DFT results

alpha-GeTe, Nb_Ge center / r2SCAN+rVV10 / d_NN(Nb–Te) at q = +2: 2.84 angstrom / Nb dopant offset from the lattice site at q = +2: 0.37 angstrom / d_NN(Nb–Te) at q = +1: 2.86 angstrom / Nb dopant offset from the lattice site at q = +1: 0.30 angstrom / d_NN(Nb–Te) at q = 0: 2.86 angstrom / Nb dopant offset from the lattice site at q = 0: 0.21 angstrom